First-principles data

According to HSE, Al on Hf's site next to a vacancy of O in monoclinic HfO2 in P21/c (on the O site with 4 Hf neighbours at a mean 2.20 Å, net spin 0 μB at charge -1 and 1 μB at charge -2) (remark: the pair isn't bound at some charges) has a mass-weighted displacement ΔQ between the charge states (-1/-2) of 2.35 amu^½ Å and a largest displacement of an atom between the charge states (-1/-2) of 0.17 Å.
According to HSE, Ga_Mo in free-standing monolayer 2H-MoSe2 (remark: may be a broken-symmetry spin state; such sites, shapes and spins missed their lab check) has a net spin moment (charge -2) of 1 μB.
According to a collision-limit estimate on PBE0-D3(BJ), the gas-phase reaction WOCl4(NCMe) → WOCl4 + MeCN (NCMe: acetonitrile) (remark: not checked against measurements) has a log10 of an upper bound on the high-pressure rate constant in s⁻¹ (200 °C) of 10.7, a log10 of an upper bound on the high-pressure rate constant in s⁻¹ (300 °C) of 11.8 and a log10 of an upper bound on the high-pressure rate constant in s⁻¹ (400 °C) of 12.6.
According to r2SCAN+rVV10, the band of the rock of CH3 bonded to Si (the higher in wavenumber of 2 such; 2 modes per cell) at the reacting site after the step N-H* + SiMe2(NMe2)2 → N-SiMe2(NMe2)* + HNMe2 on β-Si3N4(0001) with 6.0 NH2 and 6.0 NH per nm² (1.5 nm² cell) (remark: the product may have lower forms) has a share of the named motion in the band of 58 %.
According to r2SCAN on r2SCAN+rVV10 geometries, a Cl atom (bonded to Sn; Cl-Sn 2.33 Å; one of 3 alike) of intact adsorbed SnCl4 on Si(100)-2×1 surface saturated with H–Si–Si–OH dimers, all oriented the same way within a row (coverage 0.85 per nm²) (remark: the surface is metastable, as it has a lower form; at best metastable, as a reacted form is lower) has a Bader charge of Cl (ground state) of -0.53 e and a range of the initial-state Cl 2p3/2 shifts over the like atoms (highest less lowest) of 0.17 eV.
According to r2SCAN molecular dynamics, the recoil ejection of Zn from the surface of initially bare wurtzite ZnO(10-10), then modified (O replaced by 2 Cl: 1.5 per nm²) (kick along the outward normal to the Zn atom, which has 2 Zn-O and 2 Zn-Cl bonds to the surface and lies 2.85 Å below the highest atom, 1.34 nm² cell at 0 K) (remark: not checked against measurements; it probably comes clear as an ion, and the cost of making it neutral is counted; it probably has to squeeze past another atom) has a threshold recoil energy (at which the Zn leaves as ZnCl) of 13.5 eV.
According to r²SCAN, C diffusion along the Σ11 (113)[1-10] symmetric tilt grain boundary in bcc Mo (remark: this method missed its lab check) has an activation energy including any defect formation (along [1-10]) of 1.90 eV, an activation energy including any defect formation (along [33-2]) of 4.31 eV, an activation energy in the easiest direction minus the bulk's of 0.58 eV and an activation energy in the easiest direction minus the bulk's, plus the segregation energy of -2.49 eV.
According to r2SCAN+rVV10, Ba-substituted polar orthorhombic Hf0.25Zr0.75O2 with Ba on 3.12% of cation sites and 1.56% of the O sites vacant to compensate it (stress-free, one quasi-random Zr24Hf7BaO63 cell, uniform polarization reversal with oxygen crossing the cation planes, through Pbcm) (remark: not checked against measurements) has a switching barrier of 132.5 meV per formula unit, an energy of the reversed state relative to the start, with the dopants left in place of 0.4 meV per formula unit and a spontaneous polarization (half the charge switched along c) of 63.6 μC/cm².
At the r2SCAN with HSE06 band edges level, a Pb atom occupying a La lattice site (PbLa) in cubic lanthanum oxide (on the 8a site with 6 O neighbours at a mean 2.45 Å) (remark: spin-orbit coupling matters here, and is left out; r2SCAN misplaces the host's 4f levels; the host's gap may be too narrow; this method missed its lab check) shows a transition level above valence band (+1/-1) of 2.02 eV and a transition level below conduction band (+1/-1) of 2.90 eV.
At the r²SCAN level, a Ga atom (bonded to 4 O; 1.86 Å from the defect) at an O vacancy (charge +2; the missing O was bonded to 3 Ga; nearest metals Ga at 1.9 Å, Ga at 2.8 Å, Ga at 2.9 Å, Ga at 3.1 Å and Ga at 3.6 Å) in amorphous Ga-Zn oxide (Ga:Zn = 5:1) (remark: not checked against measurements; a learned potential made the glass; includes a lasting rearrangement of the glass; without the cell's charged background, about 0.2 eV higher per unit of positive charge; with the core hole its sign may differ) shows an initial-state Ga 1s binding-energy shift (relative to its element's mean in the defect-free film) of 0.80 eV and an initial-state Ga 1s binding-energy shift (relative to the same atom without the defect) of 0.98 eV.
According to PBE0-D4//rev-vdW-DF2, the sublimation Mg2(C8H11N2)2(tBu)2(s) → Mg2(C8H11N2)2(tBu)2(g) (C8H11N2 has SMILES CC(C)N=Cc1ccc[n-]1) (molecular crystal, space group P-1, 1 formula unit per primitive cell) (remark: the same calculation in rev-vdW-DF2 missed its lab check on differences between like compounds) has a static sublimation energy (no vibrations) of 143.9 kJ/mol, a sublimation enthalpy at 298 K of 139.4 kJ/mol and a D4 dispersion part of the static sublimation energy of 150.2 kJ/mol.
At the HSE level, an Ir atom occupying a Nb lattice site (IrNb) in ferroelectric lithium niobate (remark: spin-orbit coupling matters here, and is left out; less sure for a partly filled d or f shell; the host's gap is unsure) shows a transition level above valence band (-1/-2) of 3.02 eV and a transition level below conduction band (-1/-2) of 2.11 eV.
At the rev-vdW-DF2 level, O2_ads → 2 O_ads on Rh(111) (CO precoverage = 9.9 nm⁻²) (1.01 nm² cell) (remark: not checked against measurements) shows a reaction energy (each species adsorbed separately) of -2.19 eV.
According to LAK with a full core hole on r2SCAN geometries, an O atom (neighbours Ga at 1.81 Å (which has 4 O), Ga at 1.87 Å (4 O), Zn at 1.92 Å (4 O); 2.65 Å from the defect) at an O vacancy (charge 0; the missing O was bonded to 1 In, 2 Ga and 1 Zn; nearest metals In at 1.6 Å, Ga at 1.7 Å, Ga at 2.3 Å, Zn at 2.8 Å and Ga at 3.4 Å) in amorphous mixed oxide of indium, gallium and zinc in the atomic proportions 2:3:1 (1 eV broadening, energy scale calibrated to ZnO's measured peak) (remark: such values missed their lab check; a learned potential made the glass) has an onset of the O K-edge absorption (where the cross-section reaches 0.25 Mb) of 532.38 eV, a centroid of the O K-edge absorption (over 528 to 548 eV) of 538.76 eV, a peak energy of the O K-edge absorption (1st of 4 peaks) of 534.7 eV, a peak energy of the O K-edge absorption (2nd of 4 peaks) of 536.5 eV, a peak energy of the O K-edge absorption (3rd of 4 peaks) of 539.1 eV and a peak energy of the O K-edge absorption (4th of 4 peaks) of 546.3 eV.
At the r2SCAN+rVV10//rev-vdW-DF2 level, the reaction SiHCl3* → SiCl3* + H* on Ru/Si-terminated CsCl-type RuSi(110) precovered with 3.1 PF3 per nm² (0.97 nm² cell) (remark: the same calculation in rev-vdW-DF2 missed its lab check on clean surfaces' barriers) shows an activation barrier from the adsorbed reactant of 0.17 eV and an energy of the transition state relative to the gas-phase reactant of -0.34 eV.
According to PBEsol on HSE06 geometries, a pair made of a Li atom occupying a Ga lattice site and an interstitial H atom (Li_{Ga}–H_{i}) in beta-gallium oxide in No. 12 (charge +1, spin 1, on the Ga site with 4 O at a mean 1.84 Å, about Cs symmetry, nucleus: Ga with 6 O at 1.93 to 2.07 Å, 2.0 Å from the atom with the most spin, mean of 2 alike) (remark: the isotropic part lacks core polarization) has an isotropic ⁶⁹Ga hyperfine coupling a of -29.4 MHz and an axial ⁶⁹Ga hyperfine coupling b (A∥ = a + 2b) of -0.25 MHz.
At the HSE level, a pair made of a Mg atom occupying an Al lattice site and an interstitial Cu atom (Mg_{Al}–Cu_{i}) in corundum (alumina) (charge +1, spin 1/2, about C1 symmetry, nucleus: Mg with 6 O at 1.91 to 2.08 Å and 1 Cu at 2.20 Å, part of the defect, 2.2 Å from the atom with the most spin) shows a quadrupole coupling eQVzz/h of ²⁵Mg of 0.33 MHz, a net spin on the atom (in its Voronoi cell) of -0.003 electrons, a net s spin on the atom (in its PAW sphere) of -0.001 electrons and a net p spin on the atom (in its PAW sphere) of -0.001 electrons.
At the r²SCAN level, a pair made of an Al atom occupying a Ti lattice site and an interstitial H atom (Al_{Ti}–H_{i}) in tetragonal strontium titanate in No. 140 (charge 0) shows a Bader charge of O (one atom 1.1 Å from the defect's centre) of -1.44 e, a Bader charge of O (one atom 1.7 Å from the defect's centre) of -1.41 e, a Bader charge of O (mean over 2 atoms 2.2 Å from the defect's centre) of -1.40 e, a Bader charge of O (one atom 2.6 Å from the defect's centre) of -1.41 e, a Bader charge of Sr (mean over 2 atoms 2.8 Å from the defect's centre) of 1.61 e and a Bader charge of O (one atom 2.9 Å from the defect's centre) of -1.42 e.
According to r2SCAN-D4//ωB97X-D3(BJ), the metathesis reaction AlH(C2H5)(CH3) + Zn(C2H5)2 → AlH(C2H5)2 + Zn(C2H5)(CH3) in the gas phase (remark: not checked against measurements) has a reaction enthalpy at 298 K of -1.3 kJ/mol.
According to rev-vdW-DF2//r2SCAN+rVV10, the removal of one surface atom as Nb(g) on Nb(110) surface carrying 6.5 adsorbed nitrogen atoms per nm², with no termination before adsorption (0.92 nm² cell) (remark: not checked against measurements; a rebuilt layer, which a real surface needn't reach; an upper bound) has a removal energy (at the easiest site found, with any ligands taken from the surface) of 8.92 eV.
According to r2SCAN+rVV10, the reaction P-O + HCl → P-Cl + H-O of one molecule with one P-O bond in borophosphosilicate glass with three B and two P to 14 Si (modelled as Si28B6P4O75) (at one 1.56 Å bond picked for a low transition state, with the attacked P bonded to 4 O, and the leaving O to 1 P and 1 Si at an angle of 134° to the bond) (remark: not checked against measurements; the glass is a bond-switching model) has an energy of the molecule beside the bond before it reacts (relative to the free gas and the empty glass) of 0.08 eV.
According to GGA-PBEsol, the band of the Hf-O stretch of O bonded to Hf and Si (mixed with the Si-O stretch of O bonded to Hf and Si; one mode per cell) at the reacting site after the step Hf-O-H* + SiH3(NiPr2) → Hf-O-SiH3* + HNiPr2 (earlier: HfCl4 binds at O-H and loses Cl as HCl, then H2O replaces the grafted group's Cl with OH, releasing HCl (three times)) on α-cristobalite SiO2(101) with 4.9 single silanols per nm² (1.6 nm² cell) (remark: such values missed their lab check in r2SCAN+rVV10; the product may have lower forms; less sure, as it couples to atoms that were held) has a harmonic wavenumber of 382 cm-1.
At the r²SCAN level, a Pt atom occupying a Ba lattice site (PtBa) in rhombohedral barium titanate in No. 160 (remark: this charge state isn't settled) shows a distance from the Pt atom to its nearest neighbour, O (charge +1) of 1.95 Å, a displacement of the Pt atom from the lattice site (charge +1) of 1.36 Å, a distance from the Pt atom to its nearest neighbour, O (charge 0) of 2.05 Å and a displacement of the Pt atom from the lattice site (charge 0) of 1.53 Å.
At the rev-vdW-DF2 level, Pd in place of one Ru atom in the top plane of the stepped Ru(10-15) surface (remark: this method missed its lab check on pure metals) shows a substitution energy (Pd taken from solid Pd, Ru returned to solid Ru) of -0.63 eV and a segregation energy (from the like site 3.9 Å deep, negative if this site is favored) of -1.11 eV.
According to PBEsol on HSE06 geometries, a pair made of a Fe atom occupying a Ga lattice site and a P atom occupying a N lattice site (FeGa–PN) in hexagonal gallium nitride (charge -1, spin 2, about Cs symmetry, nucleus: Ga with 4 N at 1.95 Å, 4.74 Å from the atom with the most spin) (remark: the isotropic part lacks core polarization) has an isotropic ⁶⁹Ga hyperfine coupling a of 19.4 MHz and an axial ⁶⁹Ga hyperfine coupling b (A∥ = a + 2b) of 0.96 MHz.
At the r2SCAN+rVV10 level, the etch step *AlCl2 + HCl(g) → *AlCl2-Cl + H (on 1 N), where Cl is shared with Al (HCl splitting its H-Cl bond; once the site has reacted with 2 HCl) on clean AlN(10-10) surface (0.93 nm² cell) (remark: the reference surface relaxed to a lower form; the site starts with other ligands than the equation's) shows a highest occupied level of the slab (before the step, relative to vacuum) of -6.80 eV and a lowest unoccupied level of the slab (before the step, relative to vacuum) of -3.59 eV.
According to r2SCAN+rVV10, the reaction Zr* + 4 F* + 2 Htfac(g) → Zr vacancy + ZrF2(tfac)2(g) + 2 HF(g) (tfac = trifluoroacetylacetonate) at a top Zr atom (originally bonded to 6 F; already out on the surface, 6.4 Å from its lattice site) on fluorinated monoclinic ZrO2(-111), with 18.0 F per nm² (in a rebuilt form of the surface, 1.33 nm² cell) (remark: this method missed its lab check on which materials etch; the surface has many rebuilt forms, and lower ones may exist; the surface is metastable, as it has a lower form) has an overall reaction energy per atom removed of 2.11 eV.
At the r2SCAN on r2SCAN+rVV10 geometries level, an F atom (bonded to As of the surface) of reacted XeF2 (split into Xe (with no bond to the surface), F (on Ga) and F (on As)) on clean In0.5Ga0.5As(110) (coverage 0.69 per nm²) (remark: the alloy is an ordered stand-in; other products may be lower) shows a Bader charge of F (ground state) of -0.68 e, a Bader charge of F (with the core hole, counting its charge) of 0.00 e and an adsorbate's gain of Bader electrons with the core hole (which overstates the charge transfer) of 0.31.
At the GGA-PBEsol level, the band of the C-C stretch of CH3 bonded to C (mixed with the rock of CH3 bonded to C; the higher in wavenumber of 2 such; one mode per cell) at the reacting site before the step O-AlMe(OiPr)* + H2O → O-Al(OH)(OiPr)* + CH4 (earlier: AlMe2(OiPr) monomer binds at O-H and loses Me as CH4) on InGaZnO4 (amorphous, surface OH: 6.9 nm⁻²) (1.2 nm² cell) (remark: one small patch, and a learned potential made the glass) shows a mean length of the stretching bonds of 1.515 Å.
According to r²SCAN, an extra Co atom in amorphous silicon oxycarbide with 9% C and no H (charge -1, mean over cells' lowest sites) (remark: this method missed its lab check; the glass is a bond-switching model) has a distance from Co to its nearest atom of 1.92 Å.
According to LAK on r2SCAN geometries, an In atom (neighbours O at 2.13, 2.14, 2.17 and 2.38 Å; nearest metal Zn at 3.06 Å; 2.32 Å from the defect) with the most spin in its sphere at an O vacancy holding one H (charge 0; as H on metal; the missing O was bonded to 2 In and 2 Zn; nearest metals Zn at 1.9 Å, In at 2.3 Å, In at 2.3 Å, Zn at 2.5 Å and Zn at 3.1 Å) in amorphous mixed oxide of indium, gallium and zinc in the atomic proportions 3:1:1 (remark: a learned potential made the glass; it may ionize in a larger cell; this form is never the stable one in HSE06) has a net s spin on the atom (in its PAW sphere) of 0.160 electrons, a net p spin on the atom (in its PAW sphere) of 0.085 electrons and a net d spin on the atom (in its PAW sphere) of -0.001 electrons.
At the RPBE//rev-vdW-DF2 level, the AlCl3* → AlCl2* + Cl* step on Al/Ni-terminated NiAl(110) carrying 1.2 preadsorbed 1,4-diisopropyl-1,4-diazabutadiene (iPr-dad) ligands per nm² (1.64 nm² cell, iPr-dad: 1,4-diisopropyl-1,4-diazabutadiene) (remark: the clean surface's cell may differ in width) shows an energy of the transition state less that on the clean surface, both relative to the gas of 0.01 eV.